compound, space group, case, lab value, method, computed band gap [eV]
Na₂HgSiS₃Se, Cm, in the Ag₂HgSiS₃Se lattice, -, HSE06 hybrid DFT, 2.19
ZnCrF₆, R-3, "ε_[0001] = +1.2%, uniaxial", -, HISS, 4.50
MgScTa, I4mm, -, -, HSEsol, 0.00
MgMoAu2, P4/mmm, on the lattice of MgMoIr2, -, r2SCAN meta-GGA, 0.00
CsCuC₂, P4/mmm, -, -, GW (G0W0@HSE06), 3.70
Ba₂CaS₃, P-3m1, -, -, HSE06 hybrid DFT, 3.08
Li₂LuYSe₄, P2/m, in the Li₂LaYSe₄ lattice, -, r2SCAN+D3(BJ), 2.16
Ti₂AgCu, P4mm, -, -, TM, 0.00
Zn2AsI, I-42d, -, -, TASK, 2.76
3R-YCuO₂, -, -, YCuO2 (phase not stated): optical gap = 3.5 eV, DFT-LDA, 2.63
CsCaP, P4/nmm, at 2 GPa, -, HSE06 hybrid DFT, 2.32
BaTiO3, Amm2, +2.25% shear strain between [100] and [001], unstrained BaTiO3 (P4mm): band gap = 3.25 eV, B3PW91, 4.16
BaBiAs, P2₁/m, in the BaSbAs lattice, -, DFT-LDA, 0.00
Ba2Sr3LaCa6, I4mm, -, -, HSE12s, 0.00
ZrTaAu₈, Cmmm, -, -, HISS, 0.00
SbGa₃N₂As₂, P3m1, -, -, MS-PBEl, 0.00